First-principles data

With PBEsol on HSE06 geometries, we obtain for Nb on Hf's site next to interstitial F in monoclinic HfO2 (space group P21/c) (charge -2, spin 1, about C1 symmetry, nucleus: Hf with 7 O at 2.03 to 2.35 Å and 1 F at 2.27 Å, 3.38 Å from the atom with the most spin) a spin density integrated over the atom's Voronoi cell of 0.011 electrons. With PBEsol on HSE06 geometries, we obtain for the F-Te pair (F_i–Te_Si) in silicon (Si) (charge 0, spin 1/2, about C3v symmetry, nucleus: Si with 3 Si at 2.34 Å and 1 Te at 2.61 Å, with the most spin, mean of 3 alike) (remark: the cell is far too small for this state; sensitive to the k-mesh) a spin density integrated over the atom's Voronoi cell of 0.052 electrons.